First-principles data

Formula  Symmetry  Case  Theory  Longest Pt bond length in the first coordination shell [Å]  Average strain perpendicular to the loading direction [%]
Zr2Pt2Te3Se5  Pm  +1.6% uniaxial strain along [010]  r²SCAN+rVV10  2.642  -0.520